CaSc2Si2 (Pmmn)
functional: r2SCAN
cell volume per atom: 22.9 Å³ per atom

BaNb$_{2}$Co$_{2}$As$_{4}$ (Amm2, no. 38)
functional: r2SCAN
cell volume per atom: 20.7 Å³ per atom

Co$_{3}$MnSe$_{4}$ (I$\bar{4}$2m, no. 121)
functional: r2SCAN+rVV10
cell volume per atom: 21.7 Å³ per atom

Zr$_{2}$AgB$_{3}$ (P$\bar{3}$m1, no. 164)
functional: r2SCAN
cell volume per atom: 12.7 Å³ per atom